[DFT-r2SCAN] Sc4Pt5Si3 (No. 6): formation energy = -1.21 eV per atom
[r²SCAN+rVV10] Ti2VSiP5 (No. 62): formation energy = -0.80 eV per atom
[r²SCAN+U] YFeSc2O6 (No. 73): formation energy = -3.33 eV per atom
[DFT-r2SCAN] Cu2PdGeO5 (No. 10): formation energy = -1.06 eV per atom
[r²SCAN+U] Fe3GaO6 (No. 12): formation energy = -1.76 eV per atom
[DFT-r2SCAN] V2Fe4SnGe (P4/mmm): formation energy = -0.03 eV per atom
[r²SCAN+rVV10] OsSe6 (No. 4): formation energy = -0.06 eV per atom
[DFT-r2SCAN] Mn2N3 (No. 61): formation energy = 0.03 eV per atom
[r²SCAN+rVV10] ScInHfS5 (P-1): formation energy = -1.59 eV per atom
[DFT-r2SCAN] CuGa2Si2N5 (No. 60): formation energy = -0.74 eV per atom
[r²SCAN+rVV10] MgHfSe3 (No. 148): formation energy = -1.46 eV per atom
[DFT-PBEsol] Ti5MoAl2 (No. 115): formation energy = -0.23 eV per atom
[DFT-r2SCAN] NaCo9Si4 (No. 140): formation energy = -0.18 eV per atom
[r²SCAN+U+rVV10] CrSbO3 (No. 148): formation energy = -1.92 eV per atom
[DFT-r2SCAN] Mn3CoSi4 (No. 146): formation energy = -0.34 eV per atom
[DFT-r2SCAN] ScCoB4 (No. 65): formation energy = -0.65 eV per atom
[DFT-HSE06] KSr2OsTc2O9 (No. 139): formation energy = -1.94 eV per atom
[DFT-r2SCAN] BaMn2N2 (P21/m): formation energy = -0.68 eV per atom
[DFT-r2SCAN] W6Co6Si (R-3m): formation energy = -0.06 eV per atom
[r²SCAN+rVV10] RbOCN (No. 57): formation energy = -1.11 eV per atom
[DFT-r2SCAN] CuSiO (No. 5): formation energy = -1.46 eV per atom
[DFT-r2SCAN] LiBa4AlMo2O12 (No. 227): formation energy = -2.85 eV per atom
[DFT-r2SCAN] CaAs2Se4 (No. 14): formation energy = -0.67 eV per atom
[DFT-r2SCAN] AgMg2(PO4)2 (I4cm): formation energy = -2.34 eV per atom